First-principles data

At the HSE06 ΔSCF on r2SCAN+rVV10 geometries level, a surface Ga atom (bonded to 3 O, and to N of the adsorbate; 1.2 Å below the adsorbate-free surface's top heavy atom) beside intact adsorbed Ga(NMe2)3 on a-InGaZnO4 (6.9 OH/nm²) (adsorbate coverage of 0.86 per nm²) (remark: its lab check passed, but had no case like this; one small patch, and a learned potential made the glass; the surface is metastable, as it has a lower form; a bond of the surface opens) shows a core-level Ga 2p3/2 binding-energy shift (relative to the substrate's own line) of 0.48 eV.

At the B3LYP-D4/C-PCM level, the second transition state in the aqueous cleavage of the Si-N bond of Si(OSi(OH)3)(OH)2-NHSiH3 (a cluster model of nitride with silica on it) by H2F3⁻ (3 further explicit waters, etchant at 1 mol/L, associative path; at this point: Si-N breaks) shows a Si-N distance (bond to the leaving group) of 2.490 Å and a magnitude of the imaginary frequency of 123 cm-1.

According to harmonic transition-state theory on r2SCAN+rVV10//rev-vdW-DF2, the reaction Hf(NH2)F3* → Hf(NH2)F2* + F* on Hf/N-terminated HfN(100) (remark: the same calculation in rev-vdW-DF2 missed its lab check on barriers) has a log10 of the forward rate constant in s⁻¹ (200 °C) of -0.3, a log10 of the forward rate constant in s⁻¹ (300 °C) of 2.1, a log10 of the forward rate constant in s⁻¹ (400 °C) of 3.8 and a log10 of the backward rate constant in s⁻¹ (300 °C, per site at unit coverages) of 5.1.

At the ωB97M-V/SMD//B3LYP-D4 level, the aqueous-phase oxidation of SiF3-SiH2OH (a model cluster for silicon) by HO2⁻ at the Si-Si bond (1 M etchant, +3 explicit H2O, multi-step oxidation) (remark: this method missed its lab check) shows an electronic energy of the reactant complex relative to the separated reactants of -83.0 kJ/mol, an electronic energy of the first transition state relative to the separated reactants (Si-O forms and 3 H transfers) of -64.1 kJ/mol, an electronic energy of the intermediate relative to the separated reactants (adduct) of -129.4 kJ/mol, an electronic energy of the second transition state relative to the separated reactants (Si-O forms, Si-Si breaks, O-O breaks and 3 H transfers) of -92.8 kJ/mol and an electronic energy of the product complex relative to the separated reactants of -727.9 kJ/mol.

According to r2SCAN, Re on Ru's site in amorphous Ru70Ta30 (mean over sites) (remark: this method missed its lab check; a learned potential made the glass; sites were chosen for an easy hop of the host's atom) has an activation energy of the vacancy hop relative to Ru's own (barrier difference less binding) of 0.05 eV.

According to r2SCAN, an O atom (bonded to 1 Ga and 2 Zn; 3.85 Å from the defect) at an O vacancy holding two H (charge +2; as one H on metal and a hydroxyl; the missing O was bonded to 2 Ga and 1 Zn; nearest metals Zn at 1.7 Å, Ga at 1.8 Å, Ga at 3.0 Å, Ga at 3.1 Å and Ga at 3.6 Å) in amorphous oxide of Ga and Zn in the atomic ratio 1:1 (remark: such values missed their lab check; a learned potential made the glass; includes a lasting rearrangement of the glass) has a quadrupole coupling C_Q of ¹⁷O of 4.83 MHz and a field-gradient asymmetry η of 0.56.

According to RPBE//r2SCAN+rVV10, the etch step (*Ge)2Ge(OH)2 + H2O(g) + H2O(g) → (*Ge)Ge(OH)3 + *GeH + H2O(g) (H2O breaking the Ge-Ge back bond, with a second H2O as the proton's relay; once the site has reacted with 1 H2O) on germanium (100) surface in the 2×1 reconstruction with one hydrogen atom at each end of every dimer (1.28 nm² supercell) (remark: r2SCAN+rVV10 missed its lab check on barriers) has an activation barrier (from the adsorbed state) of 2.36 eV, a transition-state energy (relative to the separated reactants) of 1.96 eV and a reverse barrier (from the adsorbed products) of 1.24 eV.

According to r2SCAN+rVV10, CF2 adsorbed on 4H-SiC(000-1) with monolayer H termination of the top C atoms (undissociated, 1.02 molecules/nm²) (remark: at best metastable, as a reacted form is lower in r2SCAN+rVV10) has a net Bader charge on the adsorbate of -0.03 e and a vacuum level shift on adsorption of 0.07 eV.

According to rev-vdW-DF2//r2SCAN+rVV10, the etch step NF3(g) → F (on 1 C) + NF2 (near the surface, with no covalent bond to it) (NF3 breaking its N-F bond) on clean C(100)-(2×1) diamond with symmetric dimers (1.01 nm² supercell) (remark: not checked against measurements; a structure isn't fully relaxed; its electronic state is in doubt; r2SCAN+rVV10's magnetism here may be an artefact) has a reaction energy (from the separated reactants to the product) of -1.63 eV.

According to r2SCAN-D4/SMD//B3LYP-D4, the aqueous cleavage of the Si-O bond of Si(CH3)2-O in the ring Si(CH3)2O(SiH2O) (a cluster model of a low-k organosilicate) by water (helped by H3PO4) (3 additional explicit H₂O, etchant at 1 mol L⁻¹, associative reaction path) (remark: this method missed its lab check; a structure keeps a stray imaginary mode) has a Gibbs energy of the product complex relative to the separated reactants (25 °C) of -84.8 kJ/mol.

At the RPBE level, a 6-atom Re cluster on bare θ-TaN(0001), ending in Ta (unreacted with the surface) (remark: the same calculation in r2SCAN+rVV10 missed its lab check; a larger cell may hold a lower, longer shape) shows an energy of the heaped or upright form less the flat-lying form of 1.27 eV.

At the harmonic transition-state theory on rev-vdW-DF2 level, the reaction Ti(N(CH3)2)2Cl2* → Ti(N(CH3)2)2Cl* + Cl* on Al-terminated γ-TiAl(110) precovered with 7.3 CH3 per nm² (1.37 nm² surface supercell) (remark: this method missed its lab check on clean surfaces' barriers; the surface itself rearranges; the layer rearranges into a lower form than its reference; an adsorbed state may be short-lived; the barrier may be far too high, as the path may not begin at the reactant's lowest pose; counts from the reactant's rearranged layer; may be too fast, as any rise to the separated fragments isn't counted) shows a log10 of the forward rate constant in s⁻¹ (200 °C) of 4.3, a log10 of the forward rate constant in s⁻¹ (300 °C) of 5.6 and a log10 of the forward rate constant in s⁻¹ (400 °C) of 6.5.

At the B2GP-PLYP-D3(BJ)//ωB97X-D3(BJ) level, the dissociative attachment Mn(OH)(CH3C(NCH3)2) + e⁻ → Mn(OH) + CH3C(NCH3)2⁻ in the gas phase (Me-amd: N,N'-dimethylacetamidinato) (remark: not checked against measurements) shows a thermochemical threshold energy at 0 K of 2.20 eV.

At the ωB97M-V//ωB97X-D3(BJ) level, the gas-phase dissociation V(tBu)Cl3⁺ (rearranged) → VCl3 + tBu⁺ (remark: not checked against measurements) shows a dissociation energy at 0 K of 0.22 eV.

At the HSE06 level, a Mg dopant on a Hf site adjacent to a Ti dopant on a Hf site in monoclinic hafnium(IV) oxide (net magnetization 0 μB (q = 0), 1 μB (q = -1), metastable geometry for q = -1) (remark: one charge is never the lowest (negative U); such energies were too low in their lab check) shows a vertical emission energy if radiative (electron capture at charge 0) of 0.88 eV and a vertical photoionization energy (electron release from charge -1) of 3.11 eV.

According to rev-vdW-DF2, HCO(ads) on Ir(211) with an initial acetylacetonate coverage of 1.6 per nm² (1.82 nm² cell, acac: acetylacetonate) (remark: the layer has a lower arrangement that the search missed; the search may have missed a lower arrangement of the layer) has a net Bader charge on the adsorbate of -0.35 e, a work function change on adsorption of -0.02 eV and a highest harmonic wavenumber of the adsorbate of 2871 cm-1.

At the RPBE + dilute-defect thermodynamics level, Al6Re in Cmcm, #63 (Al-rich by 0.2 at.%) (remark: the same calculation in r2SCAN missed its lab check on diffusion in compounds; a lower path may exist; may depend on the cell's size) shows an effective activation energy at 300 °C of diffusion by the divacancy, formation plus migration (along b) of 4.30 eV.

At the r2SCAN-D4//ωB97X-D3(BJ) level, the gas-phase dissociative ionization e⁻ + Co(NH2)(iPr-amd) → Co(NH2) + iPr-amd⁺ (rearranged) + 2 e⁻ (iPr-amd: N,N'-diisopropylacetamidinato) (remark: not checked against measurements) shows a thermochemical threshold energy at 0 K of 9.57 eV.

At the HSE06 on r2SCAN geometries level, an In atom (with a share of the trapped electrons; neighbours O at 2.15, 2.29, 2.29, 2.36 and 2.38 Å; nearest metal Zn at 2.79 Å; 3.97 Å from the defect) at an O vacancy holding one H (charge -1; as H on metal; the missing O was bonded to 1 In and 2 Zn; nearest metals Zn at 1.8 Å, In at 2.4 Å, Zn at 2.4 Å, In at 3.4 Å and Zn at 3.7 Å) in amorphous oxide of In and Zn in the atomic ratio 1:1 (remark: such values missed their lab check, which had only other elements; a learned potential made the glass; it may ionize in a larger cell; metals trap two of the electrons, and in HSE06 such forms are almost never as stable as charge +1) shows a quadrupole coupling C_Q of ¹¹⁵In of 229 MHz and a field-gradient asymmetry η of 0.39.

According to DD-r2SCAN, interstitial Ta in zinc-blende gallium monoarsenide (M_tot = 3 μ_B at q = +2, M_tot = 2 μ_B at q = +1) has a mass-weighted displacement ΔQ between the charge states (+2/+1) of 2.55 amu^½ Å and a largest displacement of an atom between the charge states (+2/+1) of 0.10 Å.

At the HISS level, a Te dopant on an O site in bixbyite diindium trioxide in Ia-3, #206 (net magnetization 0 μB (q = +6), 1 μB (q = +5), metastable geometry for q = +6) (remark: it has rearranged away from the named sites; a lower state was found; one charge is never the lowest (negative U); an unsure charge correction) shows a mass-weighted displacement ΔQ between the charge states (+6/+5) of 7.46 amu^½ Å and a largest displacement of an atom between the charge states (+6/+5) of 0.67 Å.

At the r2SCAN+rVV10 level, the band of the antisymmetric deformation of CH3 bonded to In (4 modes per cell) at the reacting site after the step O-SiMe3* + InMe3 → O-InMe2* + SiMe4 (earlier: SiMe3(NMe2) binds at O-H and loses NMe2 as HNMe2) on OH-terminated α-cristobalite SiO2(101) with 4.9 single Si-OH groups per nm² (1.6 nm² supercell) (remark: not checked against measurements; the product may have lower forms) shows an infrared intensity (per cell, field normal to the surface) of 1.7 km/mol.

At the DD-r2SCAN level, a Ca dopant on an Y site adjacent to a N dopant on an O site in bixbyite yttrium sesquioxide (lowest-energy configuration for each charge state) (remark: not checked against measurements) shows a relaxation volume (charge +1, Fermi level at the valence band top) of 3.9 Å³ and a relaxation volume (charge +1, Fermi level at the conduction band bottom) of 8.6 Å³.

According to r2SCAN-D4/SMD//B3LYP-D4, the Al(OH)2(H2O)-AsH2 + Br2 reaction in water (Al–As bond oxidation, cluster model of AlAs) (1 M etchant, +3 explicit H2O, multi-step oxidation) (remark: this method missed its lab check; includes the metal's uptake of water; the metal may hold too few waters) has a Gibbs energy of the reactant complex relative to the separated reactants (25 °C) of -3.0 kJ/mol, a Gibbs energy of the first intermediate relative to the separated reactants (with the bond whole and no new group other than water on the metal after the oxidant has split, 25 °C) of -208.2 kJ/mol, a Gibbs energy of the second intermediate relative to the separated reactants (with the bond whole and no new group other than water on the metal after the oxidant has split, 25 °C) of -213.6 kJ/mol, a Gibbs energy of the third transition state relative to the separated reactants (Al-As breaks, 25 °C) of -212.1 kJ/mol and a Gibbs energy of the product complex relative to the separated reactants (25 °C) of -289.1 kJ/mol.